Computed values

With HSE06+D3(BJ), we obtain for a two-dimensional (2D) nanosheet of NbTe2 [P6_3/mmc] (3 layers) a calculated band gap of 0.00 eV. As measured, bulk NbTe2 (C2/m) has a band gap of 0 eV (a metal, no gap).

With BLYP, we obtain for a (100) slab of BaZn2Bi2 [I4/mmm] (5.0 Å film) a calculated band gap of 0.00 eV.

With PBEsol, we obtain for a neutral gallium monovacancy (site 3 of 3) in Ga3Al2N4P [Cm] (30-atom cell) (remark: doubtful: the result may have an error that comes from the set-up or the analysis) a maximum local spin moment of 0.116 μB.

Calculations on an iridium dopant on a tin site in 1T-SnSe2 [P-3m1] (1 in 9) with optB88-vdW yield a substitution energy E_sub of -0.22 eV.

Calculations on InAsS2Se2 [C2] with PBEsol yield a volume per atom of 26.5 Å³/atom.

With evGW@r2SCAN, we obtain for a neutral molybdenum monovacancy (site 4 of 4) in Mo2SSe3 [Pmm2] (48-atom cell) (remark: doubtful) a calculated widest gap in the density of states around EF of 0.508 eV and a calculated gap between the highest occupied and lowest unoccupied levels of 0.508 eV.

With PBEsol, we obtain for SrZnIn3 [Fmm2] an average DOS within approximately ±0.4 eV of the Fermi level of 0.303 states/eV per atom, a VRH shear modulus G of 25.49 GPa, an E_VRH of 64.83 GPa, an isotropic Poisson ratio (VRH) of 0.272, a polycrystalline longitudinal sound velocity of 3.524 km/s and an aggregate shear-wave velocity VS of 1.973 km/s.

Calculations on Cs4CrSe3S [Cm] with PET-OMat-S (machine-learned potential) yield an aggregate shear-wave velocity VS of 1.189 km/s and a Debye temperature ΘD from the average sound velocity of 114.5 K.

Calculations on the (010) surface of InGa2PSb2 [Cm] (4.2 Å film) with PBEsol yield a valence band maximum below the vacuum level of 4.99 eV.

With SevenNet-l3i5 (machine-learned potential), we obtain for ZrTiNb2Ni4Si8 [I4mm] a volume per atom of 14.1 Å³/atom.

Calculations on a neutral nitrogen monovacancy in K2CuPbN6O12 [Fmmm] (44-atom cell) with PBEsol yield an avg. 1NN radial relaxation around the defect (+ outward, − inward) of -0.626 Å and a displacement d_max of the most displaced host atom of 1.163 Å.

With r2SCAN, we obtain for a neutral Ru vacancy in RuCu5 [C2/m] (30-atom cell) an avg. 1NN radial relaxation around the defect (+ outward, − inward) of -0.041 Å and a displacement d_max of the most displaced host atom of 0.077 Å.